Calculated properties

An In-on-Ta substitution (In_Ta) in ferroelectric lithium tantalate (R3c, No. 161) was studied in r2SCAN meta-GGA, where its off-centre displacement of the In atom at charge +2 equals 0.28 Å.